Computed values

Crystal & Space group & Case & Theory & Result & measured \\
\hline
HfZrTiN3 & C2/m & - & TPSS & calculated band gap 0.0 eV & - \\
cubic Li3Bi & Fm-3m & - & DFT (r2SCAN) & calculated band gap 0.8 eV & band gap 0.7 eV (thermal gap) \\
monoclinic Al2As2GaP & Cm & -1.5% biaxial strain in the (001) plane & DFT (PBE) & hole mass (harmonic mean over directions) 0.224 m_e; energy relative to the unstrained cell 4.424 meV/atom; mean in-plane stress, positive in tension -2.071 GPa & - \\
stannite-type Cu2FeSe4Sn & - & - & DFT (r2SCAN) & largest spin moment on one atom 3.278 μB & - \\
monoclinic Cu3NaRu2S6 & C2/m & - & PET-OMat-S (machine-learned potential) & volume 20 Å³/atom & - \\
cubic ordered In0.75Al0.25P & P-43m & +1.2% biaxial strain in the (001) plane & DFT (r2SCAN) & density 4.184 g/cm³; mean distance to the nearest neighbour 2.462 Å; shortest distance from P to its first shell of neighbours 2.404 Å; longest distance from P to its first shell of neighbours 2.560 Å; strain normal to the (001) plane -1.295 % & - \\
trigonal Ge3PbSi2 & P3m1 & +0.75% biaxial strain in the (0001) plane & DFT (PBE) & lattice constant a 4.157 Å; lattice constant c 10.30 Å; density 5.185 g/cm³; mean distance to the nearest neighbour 2.485 Å; shortest distance from Si to its first shell of neighbours 2.416 Å; longest distance from Si to its first shell of neighbours 2.516 Å & - \\
Ti2CrN3 & C2/c & - & MACE-MPA-0 (machine-learned potential) & energy of formation -1.3 eV/atom & - \\
NaCl-type CuO & - & - & rev-vdW-DF2 & energy of formation -0.6 eV/atom & CuO (monoclinic, C2/c): formation enthalpy -157.3 kJ/mol \\
rhombohedral BiPb5 & R32 & - & SevenNet-l3i5 (machine-learned potential) & volume 32 Å³/atom & - \\
trigonal C4GeSi4Sn & P3m1 & +2% biaxial strain in the (10-10) plane, other dimensions held & MACE-MPA-0 (machine-learned potential) & energy relative to the unstrained cell 8.941 meV/atom; mean in-plane stress, positive in tension 5.002 GPa & - \\
trigonal AlAs2B3N2 & P3m1 & - & MACE-MPA-0 (machine-learned potential) & energy of formation -0.2 eV/atom & - \\
CdHgSe2 & P-4m2 & -1% biaxial strain in the (001) plane & DFT (PBE) & lattice constant a 4.369 Å; lattice constant c 6.304 Å; density 6.500 g/cm³; mean distance to the nearest neighbour 2.687 Å; shortest distance from Se to its first shell of neighbours 2.681 Å; longest distance from Se to its first shell of neighbours 2.706 Å & - \\
AgLiTaNbO6 & R3 & - & DFT (PBE) & calculated smallest direct gap 2.659 eV & - \\
Cr4Nb2Si5 & Ibam & - & DFT (PBE) & energy of formation -0.5 eV/atom & - \\
trigonal ordered Ga0.5Al0.5Sb & P3m1 & +1% biaxial strain in the (11-20) plane & DFT (PBEsol) & energy relative to the unstrained cell 1.889 meV/atom; mean in-plane stress, positive in tension 1.087 GPa & - \\